| Formula | Symmetry | Case | Functional | Remark | Result | lab value |
|---|---|---|---|---|---|---|
| (110) TiGeSi surface | #43 | 6.4 Å film | DFT (LDA) | - | computed E_gap 0.00 eV | - |
| h-GaTe | - | ultrathin sheet, 1 layer | DFT-PBE | - | ionization potential (IP) 5.15 eV | GaTe (C2/m): ionisation energy 4.95 eV |
| (110) HfTiC2 surface | #123 | 4.5 Å film | PW91 | doubtful: it includes the strain energy of another functional's geometry | surface energy 1.67 J m-2 | - |
| CsCl-type RbI | Pm-3m | (110) surface, 9.2 Å film | PBEsol+D3 | - | ionization potential (IP) 4.71 eV | RbI (Fm-3m): ionisation energy 7.12 eV (photoelectric threshold) |
| WMoC2 | #25 | neutral carbon monovacancy (VC) (next to 4 Mo and 2 W), 32-atom cell, from the pure elements | PET-OMat-S (machine-learned potential) | - | defect formation enthalpy ΔHf 2.42 eV | - |
| H4MnO2Cl2 | #12 | - | HSEsol | not the ground state | magnetic moment per atom 0.56 μB per atom | - |
| TaZrS4 | P2/m | sheet, 2 layers | DFT-PBEsol | - | density of states N(E) averaged over approximately EF ± 0.2 eV 0.366 states/eV per atom | - |
| SnSi4C3Ge2 | #156 | neutral germanium monovacancy (VGe) (4-fold site), 30-atom cell | RPBE+D3 | - | density of states N(E) averaged over approximately EF ± 0.4 eV 0.153 states/eV per atom | - |
| NbSnS2 | #194 | indium incorporated on the tin sublattice (InSn), 1 in 8 | WC | - | density of states N(E) averaged over approximately EF ± 0.4 eV 0.380 states/eV per atom | - |
| (11-20) α-CTa2 surface | #164 | 4.6 Å film | DFT-PBEsol | - | density of states N(E) averaged over approximately EF ± 0.2 eV 0.763 states/eV per atom | - |
| ZrMo2O8 | #164 | - | r²SCAN+D3(BJ) | - | heat of formation -2.57 eV atom⁻¹ | - |
| RbPb2PBr2 | #187 | sulfur incorporated on the phosphorus sublattice (SP), 1 in 4 | DFT-PBE | doubtful | total spin magnetic moment of the cell 0.319 μ_B; max. atomic spin moment ms 0.014 μ_B | - |